{"compound": "AuBO3", "space_group": "P2_1/c", "system": "nonmagnetic calculation", "method": "r²SCAN", "volume per atom [Å³/atom]": 12.7}
{"compound": "Ga2Fe2Mn6VTi6Si", "space_group": "C2/m", "method": "r²SCAN", "shear modulus of elasticity [GPa]": 86, "Young's modulus (Y) [GPa]": 203}
{"compound": "BaO6", "space_group": "C2/c", "method": "r²SCAN", "energy lowering from the trial's own spin structure to the most stable one found, whether collinear or non-collinear [meV per magnetic atom]": 0.0, "noncollinear stabilization energy with the crystal structure held fixed [meV per magnetic atom]": 0.0, "noncollinear stabilization energy relative to the most stable collinear configuration [meV per magnetic atom]": 0.0, "noncoplanar energy gain ΔE vs. the lowest collinear or coplanar spin arrangement [meV per magnetic atom]": 0.0, "stabilisation of the most favourable collinear or non-collinear magnetic structure with respect to FM [meV per magnetic atom]": 0.0, "net magnetization μ₀M with unconstrained spin directions [T]": 0.41}
{"compound": "In3CaGe4", "space_group": "P-3m1", "method": "r²SCAN", "formation energy from the elements [eV/atom]": -0.14}
{"compound": "SnHgNa2", "space_group": "Cmcm", "method": "r²SCAN", "volume per atom [Å³/atom]": 28.4}
{"compound": "LiMn2O4", "space_group": "P4332", "method": "r2SCAN+U", "mass per unit volume [g/cm^3]": 4.26, "energy relative to competing phases [meV per atom]": 11, "experiment": "LiMn2O4 (spinel, Fd-3m): density = 4.2 g/cm³ (theoretical density)"}
{"compound": "Cs2K2LiInSn3", "space_group": "Cc", "method": "r²SCAN", "mass per unit volume [g/cm^3]": 3.74, "energy relative to competing phases [meV per atom]": 9, "crystal binding energy relative to isolated atoms [eV/atom]": 2.22}
{"compound": "MoLi4O4", "space_group": "Cmcm", "method": "r²SCAN", "volume per atom [Å³/atom]": 10.2}
{"compound": "Be3SiB2(1 0 0) slab", "space_group": "Pnma", "method": "r²SCAN", "E_surf [J/m²]": 1.69}
{"compound": "Ba3Si2B6O16", "space_group": "P-1", "method": "r²SCAN", "bulk modulus B [GPa]": 87}
{"compound": "PtHf4Si5", "space_group": "Cm", "method": "r²SCAN", "magnetization M [μ_B/atom]": 0.00}
{"compound": "Cr2Ge", "space_group": "P-62m", "method": "r²SCAN", "magnetization M [μ_B/atom]": 0.05}